Calculated properties

Mg9LaY2 (space group R-3m), Sr substituting for La, 1 in 4 by mBEEF -> density of states within about 0.4 eV of the Fermi energy 0.787 states/eV per atom
O5 Pb1 Sr4 (space group I4), neutral missing lead atom (VPb), 40-atom cell, from the pure elements by HSE06 -> E_f 1.5 eV
NbV4W5 (space group P4/mmm) by PBEsol (remark: without LO-TO splitting) -> ω_max(Γ) 325 cm-1
Ir1 Pd1 Ta10 (space group P-1) by rVV10 -> density of states within about 0.4 eV of the Fermi energy 0.684 states/eV per atom
Mn1 Se4 Si1 Tl2 (space group I-42m), neutral thallium-on-silicon antisite (TlSi), 32-atom cell, from the pure elements by r2SCAN+rVV10 (remark: not the ground state; doubtful: it includes the strain energy of another functional's geometry) -> E_f 1.8 eV
Mo1 S2 Se2 Ta1 (space group P2/m), ultrathin sheet, 2 layers by r2SCAN+SOC -> E_vac − EF 5.6 eV
As3 B1 Ga3 N1 (space group Cm), (010) face, 9.1 Å film by PET-OMat-S (machine-learned potential) -> E_surf 0.2 J m⁻²
Bi4 La5 Sb1 (space group Immm) by r2SCAN -> volume 37 Å³ per atom